Calculated properties

Task: estimate the GGA-PBEsol result for Nb substituting for Sc (12-fold site) in Sc6Sn2Si (space group P31m) (1 in 18).
Answer: substitution energy 0.50 eV

Task: estimate the HSE06 result for zinc at the aluminum position in tetragonal AuAl (space group I4/mcm) (1 out of 16).
Answer: substitution energy 0.72 eV

Q: What does rVV10 give for Sb substituting for Ti in ZrTiSe4 (space group P2/m) (1 in 4)?
A: The substitution energy is 2.92 eV.

Q: What does OFR2 give for zinc at the magnesium position in monoclinic Mg2C3 (space group C2/m) (1 out of 24) (remark: doubtful: it includes the strain energy of another functional's geometry)?
A: The substitution energy is 1.53 eV.

Task: estimate the PET-OMat-S (machine-learned potential) result for Pd substituting for Ni in ErNi4Cd (space group F-43m) (1 in 16).
Answer: substitution energy -0.42 eV

Q: What does GGA-PBEsol give for silicon at the phosphorus position in biphosphammite (H6PNO4) (1 out of 4) (remark: doubtful: the cell's symmetry or starting geometry may have kept it from a lower structure)?
A: The substitution energy is 1.46 eV.

Q: What does optB88-vdW give for Sc substituting for Ca in 6R-CaSi2 (space group R-3m) (1 in 8) (remark: doubtful: it includes the strain energy of another functional's geometry)?
A: The substitution energy is 0.47 eV.

Q: What does GGA-PBEsol give for ruthenium at the zinc position in cubic ZnTe (space group F-43m) (1 out of 16)?
A: The substitution energy is 3.08 eV.

Q: What does r²SCAN+rVV10 give for chlorine at the oxygen position (site 1 of 2) in orthorhombic Na3Ca2TaO6 (space group Fddd) (1 out of 12)?
A: The substitution energy is 4.07 eV.

Task: estimate the r²SCAN result for Al substituting for Zn (6-fold site) in SrZn2 (space group P63/mmc) (1 in 24).
Answer: substitution energy -0.28 eV

Task: estimate the HSE06 result for palladium at the phosphorus position (site 1 of 4) in black ZnP2 (1 out of 32).
Answer: substitution energy 1.49 eV

Task: estimate the r²SCAN result for niobium at the zirconium position in cubic ScZrRh2 (space group Fm-3m) (1 out of 8).
Answer: substitution energy 1.39 eV

Task: estimate the AM05 result for germanium at the gallium position in tetragonal MgGa2SnAs4 (space group I-42m) (1 out of 8) (remark: doubtful: it includes the strain energy of another functional's geometry).
Answer: substitution energy 1.08 eV

Q: What does r²SCAN give for hafnium at the indium position in 3R-AgInO2 (1 out of 7) (remark: doubtful)?
A: The substitution energy is -4.58 eV.

Task: estimate the HSE06 result for gallium at the tin position (next to 3 In, 4 Ni and 2 Rh) in orthorhombic RhNi5In3Sn3 (space group Pmm2) (1 out of 6).
Answer: substitution energy -0.12 eV

Task: estimate the LDA result for indium at the silicon position in tetragonal PuRu2Si2 (space group I4/mmm) (1 out of 10) (remark: doubtful: it includes the strain energy of another functional's geometry).
Answer: substitution energy 2.55 eV

Q: What does rVV10 give for bismuth at the tellurium position (next to 3 Mn and 1 Pd) in rhombohedral MnPdTe2 (space group R3m) (1 out of 14)?
A: The substitution energy is 0.87 eV.

Q: What does HSE06 give for Sb substituting for Si in CdSiN2 (space group I-42d) (1 in 8) (remark: doubtful: it includes the strain energy of another functional's geometry)?
A: The substitution energy is 6.04 eV.

Q: What does PET-OMat-S (machine-learned potential) give for lanthanum at the scandium position (next to 6 C) in rhombohedral ScAl2CNO (space group R-3m) (1 out of 6)?
A: The substitution energy is 3.14 eV.

Q: What does r²SCAN give for fluorine at the nitrogen position (site 2 of 6) in trigonal HfZrTi4N6 (space group P3m1) (1 out of 24)?
A: The substitution energy is 0.52 eV.

Task: estimate the PET-OMat-S (machine-learned potential) result for antimony at the sulfur position (site 6 of 8) in monoclinic Mo2VReS8 (space group Cm) (1 out of 16) (remark: doubtful: it includes the strain energy of another functional's geometry).
Answer: substitution energy 0.70 eV

Task: estimate the MACE-MPA-0 (machine-learned potential) result for zinc at the copper position in orthorhombic Cu2CdSnSe2Te2 (space group Fmm2) (1 out of 8).
Answer: substitution energy -0.51 eV

Q: What does GGA-PBEsol give for silver at the indium position (8-fold site) in monoclinic Sr3Mg2In9 (space group C2/m) (1 out of 18)?
A: The substitution energy is -0.13 eV.

Q: What does LDA give for La substituting for Ba (18-fold site) in Ba3Ga5 (space group P63/mmc) (1 in 12) (remark: doubtful: it includes the strain energy of another functional's geometry)?
A: The substitution energy is 0.69 eV.

Task: estimate the r²SCAN result for bismuth at the silicon position (14-fold site) in orthorhombic Ti2NbSi6 (space group C222) (1 out of 24).
Answer: substitution energy 2.26 eV

Task: estimate the GGA-PBEsol result for iridium at the cobalt position in tetragonal TiCoNiZn (space group I-4m2) (1 out of 8).
Answer: substitution energy -0.58 eV

Task: estimate the PET-OMat-S+D3(BJ) (machine-learned potential) result for bismuth at the selenium position (site 2 of 3) in monoclinic Hf2Se3Te (space group Pm) (1 out of 12).
Answer: substitution energy 2.48 eV

Q: What does GGA-PBEsol give for ruthenium at the gallium position in Heusler Co2MnGa (1 out of 8)?
A: The substitution energy is 1.99 eV.

Q: What does LAK give for antimony at the tin position (site 3 of 3) in monoclinic Sn3Ge5 (space group Cm) (1 out of 12) (remark: doubtful: it includes the strain energy of another functional's geometry)?
A: The substitution energy is 0.41 eV.

Q: What does GGA-PBEsol give for phosphorus at the tellurium position (4-fold site) in rhombohedral Rh3Te8 (space group R-3) (1 out of 24)?
A: The substitution energy is 0.18 eV.

Task: estimate the PET-OMAD-S (machine-learned potential) result for silicon at the aluminum position (site 1 of 6) in monoclinic Al2AsSb (space group Pm) (1 out of 12).
Answer: substitution energy 0.88 eV

Q: What does GGA-PBEsol give for molybdenum at the niobium position (next to 2 As and 4 P) in triclinic TaNb3As2P2 (space group P1) (1 out of 9)?
A: The substitution energy is 0.86 eV.